First-principles data

Within RPBE//rev-vdW-DF2, Al(EtCp)Cl adsorbed on Al-terminated Ni2Al3(10-11) (remark: the same calculation in rev-vdW-DF2 missed its lab check) is found to have a formation energy (against Al(s), CH4(g), HCl(g) and H2(g)) of 6.42 eV.

Within r2SCAN+rVV10, a surface Ni atom (bonded to H and 9 Ni, and to C of the adsorbate; level with the adsorbate-free surface's top heavy atom; one of 2 alike) beside the adsorbed product of the step ZnEt2 → ZnEt* + Et* on bare Ni(111) (coverage 1.20 per nm²) (remark: the product may have lower forms) is found to have a bond length Ni-H of 1.84 Å, a shortest bond length Ni-Ni of 2.43 Å, a longest bond length Ni-Ni of 2.51 Å and a bond length Ni-C (to the adsorbate) of 2.17 Å.

Within PBEsol at r2SCAN's lattice, a nearest-neighbor O_i–Hf_In pair in bixbyite indium oxide (defect charge -1, C1 point symmetry) is found to have a bond length O-Hf (at the defect, 80-site cell, one k-point) of 2.012 Å.

Within ωB97M-V/SMD//B3LYP-D4, the HF-aided aqueous reaction of water with the SiO2 model cluster SiF3-OSiH3 that breaks the Si–O bond (3 additional explicit H₂O, etchant at 1 mol L⁻¹, associative reaction path) (remark: this method missed its lab check; the change with temperature is unreliable; another of the molecules may react from a side branch more easily) is found to have a Gibbs energy barrier at 80 °C (largest rise from the reactants or any minimum reached first) of 54.7 kJ/mol.

solid Cr(C9H10O)(CO)3 (C9H10O has SMILES CC1COc2ccccc21) (C2/c molecular crystal with 8 formula units in the primitive unit cell) was studied in PBE0-D4//rev-vdW-DF2 (remark: the same calculation in rev-vdW-DF2 missed its lab check on differences between like compounds), where its static sublimation energy (no vibrations) equals 106.1 kJ/mol, its sublimation enthalpy at 298 K (estimated as the static energy minus 2RT) equals 101.2 kJ/mol and its D4 dispersion part of the static sublimation energy equals 95.4 kJ/mol.

Within r2SCAN on r2SCAN+rVV10 geometries, an N atom (in C5H9N2, which has no bond to the surface; bonded to 3 C; one of 2 alike) of reacted 1,3-dimethylimidazol-2-ylidene (turned into C5H9N2 (with H from the slab, with no bond to the surface)) on amorphous SiO2 with 2.1 OSiMe3 and 2.1 OH per nm² (coverage 0.69 per nm²) (remark: one small patch, and a learned potential made the glass; the surface is metastable, as it has a lower form; other products may be lower) is found to have a Bader charge of N (ground state) of -1.35 e, a Bader charge of N (with the core hole, counting its charge) of -1.21 e, an adsorbate's gain of Bader electrons with the core hole (which overstates the charge transfer) of 0.11 and a range of the initial-state N 1s shifts over the like atoms (highest less lowest) of 0.08 eV.

Within r2SCAN+rVV10 with HSE06 band edges, the K_Bi defect in rhombohedral bismuth telluride (remark: a further charge may be stable; this method missed its lab check) is found to have a highest stable charge of 0.00 e and a lowest stable charge of -2 e.

Within HSE06 ΔSCF on r2SCAN+rVV10 geometries, a Cl atom (in Cl3Si; bonded to Si, and to Al of the surface; Cl-Si 2.24 Å, Cl-surface Al 2.34 Å) of the adsorbed product of the step Si2Cl6 → SiCl3* + SiCl3* (SiCl3 = trichlorosilyl) on pristine AlN (10-10) facet (surface concentration Γ = 1.08 nm⁻²) (remark: not checked against measurements; the product may have lower forms) is found to have a core-level Cl 2p3/2 binding-energy shift (relative to Cl bonded to Si in gaseous Si2Cl6) of -1.73 eV.

A Ga atom (bonded to 4 O; 3.19 Å from the defect) at an O vacancy holding two H (charge 0; as two H on metals; the missing O was bonded to 3 Ga; nearest metals Ga at 1.9 Å, Ga at 2.0 Å, Ga at 2.1 Å, Ga at 3.7 Å and Ga at 3.9 Å) in amorphous ternary oxide containing indium and gallium in a mole ratio of 1 to 5 was studied in DFT (r2SCAN) (remark: such values missed their lab check; a learned potential made the glass), where its quadrupole coupling C_Q of ⁷¹Ga equals 9.5 MHz and its field-gradient asymmetry η equals 0.74.

Within rev-vdW-DF2, chd* → cyclo[CH2CHCHCHCHCH]* + H* on Mo(110) with 2.9 (CH3)3CN nm⁻² preadsorbed (1.75 nm² cell, chd: 1,3-cyclohexadiene) (remark: this method missed its lab check on clean surfaces' barriers) is found to have an activation barrier from the adsorbed reactant of 0.30 eV.

The reaction O-H* + O-InMe2* → (O)2InMe* + CH4 (later ligand exchange; following O-H* + InMe3 → O-InMe2* + CH4; the grafted In is bonded to one O and one OH of the surface) on hydroxylated monoclinic HfO2(-111), with 2.3 terminal OH and 2.3 bridging OH per nm² (1.31 nm² supercell) was studied in rev-vdW-DF2//r2SCAN+rVV10 (remark: not checked against measurements), where its reaction energy (to the separated products) equals 0.49 eV, its reaction energy (to the adsorbed products, before desorption) equals 0.31 eV and its desorption energy of the gaseous product equals 0.18 eV.

one Cd atom on free-standing monolayer 1H-WSe2 with O in place of one Se of the upper face (where it lands from below) was studied in r2SCAN+rVV10 (remark: this method missed its lab check), where its height above the sheet's mid-plane equals -4.69 Å.

Within r2SCAN+rVV10, the reaction C5H5* + H* → CpH (ligand's removal by adsorbed hydrogen; following CpH → C5H5* + H*) on bare Pt(111) (1.07 nm² cell) (remark: its electronic state is in doubt) is found to have a H-C distance at the transition state (a bond that the reaction forms) of 1.65 Å, a H-Pt distance at the transition state (a bond that the reaction breaks) of 5.03 Å, a C-Pt distance at the transition state (a bond that the reaction breaks, shortest of 5) of 2.09 Å, a C-Pt distance at the transition state (a bond that the reaction breaks, longest of 5) of 2.85 Å and a lower bound on the transition state's imaginary frequency of 740 cm-1.

An O atom (bonded to 1 In and 3 Zn; 3.00 Å from the defect) at an O vacancy (charge +2; the missing O was bonded to 2 In and 2 Zn; nearest metals Zn at 2.2 Å, Zn at 2.7 Å, In at 2.8 Å, In at 3.0 Å and Zn at 3.1 Å) in amorphous In-Zn oxide (In:Zn = 1:2) was studied in DFT (r2SCAN) (remark: not checked against measurements; a learned potential made the glass; without the cell's charged background, about 0.2 eV higher per unit of positive charge; with the core hole its sign may differ), where its initial-state O 1s binding-energy shift (relative to its element's mean in the defect-free film) equals 0.15 eV and its initial-state O 1s binding-energy shift (relative to the same atom without the defect) equals 0.32 eV.

Within HSE06+D3(BJ), V_O near the amorphous-Al2O3/SnO(001) interface (within a-Al2O3, 3.8 Å beyond interface 2, first shell of 3 Al) (remark: one site in one model; shallow levels aren't counted) is found to have a stable charge across the gap of SnO of 0.00 e.

An In atom (bonded to 5 O; 2.00 Å from the defect) at an O vacancy (charge +2; the missing O was bonded to 1 In and 2 Zn; nearest metals Zn at 2.0 Å, In at 2.0 Å, Zn at 2.1 Å, Ga at 3.5 Å and In at 3.7 Å) in amorphous indium gallium zinc oxide with an atomic ratio of In:Ga:Zn = 1:2:1 was studied in HSE06 on r2SCAN geometries (remark: such values missed their lab check, which had only other elements; a learned potential made the glass; includes a lasting rearrangement of the glass; the sign means little, as η is near 1), where its quadrupole coupling C_Q of ¹¹⁵In equals -330 MHz.

As substituting for Ga near the interface of Al2O3 on In0.5Ga0.5As(110) (at 0.9 Å into In0.5Ga0.5As off interface 2, the In0.5Ga0.5As (110) lower face bordering Al2O3, with bonds to 3 As and 1 O) was studied in hybrid DFT (HSE06) (remark: one site in one model; one charge is only metastable; includes a wider rearrangement of the stack; not converged with the cell's size; this method missed its lab check; includes rebonding), where its mass-weighted displacement ΔQ between the charge states (0/-1) equals 13.8 amu^½ Å.

An O atom (neighbours Ga at 1.84 Å (which has 3 O), Zn at 1.94 Å (4 O), Ga at 2.17 Å (5 O), In at 2.28 Å (5 O); 2.93 Å from the defect) at interstitial H (charge -1; as H on metal; nearest metals Ga at 1.6 Å, Zn at 1.8 Å, Ga at 3.1 Å, In at 3.2 Å and Ga at 3.3 Å) in amorphous indium gallium zinc oxide with an atomic ratio of In:Ga:Zn = 1:3:2 was studied in HSE06 ΔSCF on r2SCAN geometries (remark: not checked against measurements; a learned potential made the glass; usually not the lowest form at this charge; without the cell's charged background, about 0.2 eV higher per unit of positive charge), where its core-level O 1s binding-energy shift (relative to its element's mean in the defect-free film) equals -0.05 eV.

Within HISS, Ga-on-Si substitutional defect near the amorphous SiO2/amorphous InGaZnO4 heterointerface (within a-SiO2, 0.1 Å beyond interface 1, first shell of 4 O) (remark: one site in one model; involves a charge at which the stack's own anions bond to each other; not converged with the cell's size; the same calculation in HSE06 missed its lab check) is found to have a transition level above valence band of amorphous InGaZnO4 (+1/0) of 0.42 eV.

the dissociation of adsorbed CNH into adsorbed CN and H on the Al/Ru-terminated RuAl(110) surface was studied in RPBE//rev-vdW-DF2, where its activation barrier from the adsorbed reactant equals 0.58 eV.

Within r2SCAN ΔSCF on r2SCAN+rVV10 geometries, a surface Co atom (bonded to 7 Si, and to Si of the adsorbate; 0.6 Å below the adsorbate-free surface's top heavy atom) beside reacted SiI4 (split into I2Si (on Co and Si) and 2 × I (on Co and Si)) on pristine CoSi2(111) terminated by a complete Si–Co–Si triple layer (surface concentration Γ = 0.91 nm⁻²) (remark: its lab check passed, but had no case like this; its calibration, in a metal, may not carry over; other products may be lower) is found to have a core-level Co 2p3/2 binding energy (from the Fermi level, calibrated to one measured line) of 778.66 eV.

HCOO adsorbed on Ru(0001) precovered with hexafluoroacetylacetonate at 1.3 per nm² (1.59 nm² cell, hfac: hexafluoroacetylacetonate) was studied in RPBE//rev-vdW-DF2 (remark: the same calculation in rev-vdW-DF2 missed its lab check on clean surfaces; the clean surface's cell may differ in width), where its change in adsorption energy from the clean surface (positive if weaker) equals 0.07 eV.

Within LAK ΔSCF on r2SCAN geometries, an O atom (neighbours Ga at 1.80 Å (which has 4 O), Ga at 1.86 Å (6 O), Ga at 2.33 Å (5 O); 3.69 Å from the defect) at an O vacancy (charge 0; the missing O was bonded to 3 Ga; nearest metals Ga at 1.3 Å, Ga at 1.4 Å, Ga at 3.0 Å, Ga at 3.2 Å and Ga at 3.5 Å) in amorphous ternary oxide containing gallium and zinc in a mole ratio of 5 to 1 (remark: not checked against measurements; a learned potential made the glass; includes a lasting rearrangement of the glass) is found to have a core-level O 1s binding-energy shift (relative to its element's mean in the defect-free film) of -1.12 eV.

Within ωB97M-V//ωB97X-D3(BJ), the gas-phase addition WO2Cl2 + SiH3N(CH3)2 → WO(N(CH3)2)(SiH3O)Cl2 is found to have a Eckart tunneling factor at the highest transition state (100 °C) of 1, a Eckart tunneling factor at the highest transition state (200 °C) of 1, a Eckart tunneling factor at the highest transition state (300 °C) of 1 and a Eckart tunneling factor at the highest transition state (400 °C) of 1.